Compound & Space group & Method & Net magnetic moment [μB/atom] \\
\hline
Tl$_2$TeO$_3$ & P$\bar{3}$, No. 147 & r2SCAN+rVV10 & 0.00 \\
Na$_3$SbO$_4$ & P2/c, No. 13 & r²SCAN & 0.00 \\
CaIrO3-type Al2O3 & Cmcm & HSE06 & 0.00 \\
Th$_2$GeN$_2$Se$_2$ & R$\bar{3}$m, No. 166 & r2SCAN+rVV10 & 0.00 \\
La2(CN2)3 & R-3c & r²SCAN & 0.00 \\
NaHF$_2$ & I4/mcm, No. 140 & r²SCAN & 0.00 \\
CoKC$_4$O$_4$ & R3, No. 146 & r2SCAN+rVV10 & 0.00 \\
Mg2ZnF6 & P42/mnm & r²SCAN & 0.00 \\
ZnCsPS$_4$ & P2$_1$, No. 4 & r2SCAN+rVV10 & 0.00 \\
ThPN & P2$_1$/m, No. 11 & HSE06 & 0.00 \\
ScLiRb$_2$F$_6$ & P4/mmm, No. 123 & r²SCAN & 0.00 \\
Ir$_2$LaSi$_2$ & I4/mmm, No. 139 & r²SCAN & 0.00 \\
Sn$_3$AgBa & I4mm, No. 107 & PBEsol & 0.00 \\
ZrBr$_4$ & I4/mmm, No. 139 & r2SCAN+rVV10 & 0.00 \\
AgI & R3m & r2SCAN+D4 & 0.00 \\
K3Ag3As2 & R-3m & r²SCAN & 0.00 \\
Tl$_2$Sr$_3$H$_2$ & I4/mmm, No. 139 & r2SCAN+rVV10 & 0.00 \\
HfGeAs & P4/nmm, No. 129 & r²SCAN & 0.00 \\
K2PtC6Sb2 & P-3m1 & r²SCAN & 0.00 \\
Hg$_2$Ge$_2$O$_5$ & C2/m, No. 12 & HSE06 & 0.00 \\
PdSb & Pm$\bar{3}$m, No. 221 & r²SCAN & 0.00 \\
ordered Ba$_{0.5}$Ca$_{0.5}$ & Pm$\bar{3}$m, No. 221 & r²SCAN & 0.00 \\
MoLuC$_2$ & P6$_3$/mmc, No. 194 & r²SCAN & 0.00 \\
CuNi$_3$Ta$_4$Si$_4$ & Pm, No. 6 & r²SCAN & 0.00 \\
RbTeO2F & Cm & r²SCAN & 0.00 \\
TlHg2RhF6 & P-1 & r²SCAN & 0.00 \\
NbBaO$_2$N & P4mm, No. 99 & r2SCAN+rVV10 & 0.00 \\
tolovkite (IrSbS) & - & r²SCAN & 0.00 \\
IrHfSi & I4$_1$md, No. 109 & PBE & 0.00 \\
ZnSiB$_2$O$_6$ & P2, No. 3 & r²SCAN & 0.00 \\
Na2BaPb & Pmmn & r²SCAN & 0.00 \\
ScAcSe$_2$S & Cmcm, No. 63 & r²SCAN & 0.00 \\